GaZn$_{2}$Ba$_{3}$ (#15) by r2SCAN => theoretical bandgap 0.00 eV
Pb2Te3O8 (Cmcm) by r2SCAN => bulk modulus K 39 GPa
AlAgP$_{2}$S$_{6}$ (#5) by HSE06 => theoretical E$_{g}$^dir 3.18 eV
NdCu4Ag (F-43m) by r²SCAN+rVV10 => density 9.21 g/cm^3, formation energy with respect to competing phases -19 meV atom⁻¹, density of states at the Fermi level 0.42 per eV per atom
Mn$_{7}$YO$_{12}$ (#204), (110) slab by RPBE => RPBE ΔE$_{ads}$(*C) 4.42 eV
Bi$_{5}$Sr$_{8}$Br (#82) by r²SCAN+rVV10 => formation enthalpy -1.29 eV atom⁻¹
BiZr$_{3}$ (#82) by r2SCAN => formation enthalpy -0.32 eV atom⁻¹
MoTa$_{4}$As$_{4}$ (#87) by PBEsol => shear modulus μ 81 GPa, elastic modulus 204 GPa
Ta5GeB2 (I4/mcm), (001) surface by BEEF-vdW, on RPBE's structures => CO adsorption energy (BEEF-vdW) -3.21 eV
Hf4GaN2 (Cmcm) by r2SCAN => bulk modulus K 193 GPa
Al$_{3}$Cu$_{2}$Ba (#63) by r²SCAN+rVV10 => bulk modulus K 77 GPa
NiScLu$_{2}$C$_{4}$ (#71) by r2SCAN => theoretical bandgap 0.00 eV
Hg5Se (C2/m), (20-1) surface by r²SCAN+rVV10 => γ$_{surf}$ 0.52 J/m^2
Mo$_{2}$Ba$_{3}$O$_{9}$ (#167) by G0W0@r²SCAN, before the exciton => one-shot GW bandgap before subtracting the exciton binding energy 4.78 eV
cesium antimony chloride (#62) by r²SCAN+rVV10 => static relative permittivity 12.1
monoclinic cadmium orthotellurate by r²SCAN+rVV10 => shear modulus μ 54 GPa, elastic modulus 145 GPa
AlCdCuS$_{3}$ (#8), sulfur-site antimony (SbS) by r²SCAN, against HSE06's band edges => defect acceptor level above the valence band edge 1.00 eV, depth ΔE of the deepest defect level from the closer of E$_{c}$ and E$_{v}$ 0.93 eV, defect emission peak energy 0.80 eV, defect capture barrier E$_{b}$ (classical) 0.81 eV
CoTa$_{2}$Si$_{2}$ (#12) by r2SCAN => atomic volume 13.9 Å³/atom
ZnYAsO (#129) by r2SCAN => smallest principal value of the conduction-band effective mass tensor 0.47 m_0, largest principal value of the conduction-band effective mass tensor 0.97 m_0, energy of the next band above the CBM at the same k-point, relative to the CBM 0.01 eV, closest approach in energy of the next band to the lowest conduction band in the vicinity of the CBM 0.00 eV, magnitude of the exchange splitting of the conduction band edge 0.00 eV, hole effective mass in the lightest direction 0.29 m_0
Cr$_{3}$Zn$_{4}$P$_{8}$O$_{28}$Se (#1) by r²SCAN+U => shear modulus μ 35 GPa, elastic modulus 89 GPa
Rh$_{2}$Sc$_{3}$Y$_{2}$ (#12), (100) slab by PBEsol => γ$_{surf}$ 1.15 J/m^2
Ni$_{5}$SrP$_{2}$ (#71) by r2SCAN => formation enthalpy -0.57 eV atom⁻¹
ZrHfN (#31), (110) slab by r2SCAN => γ$_{surf}$ 2.42 J/m^2
BiHf$_{2}$ (#139) by r²SCAN+rVV10 => net magnetic moment μ 0.00 Bohr magnetons per atom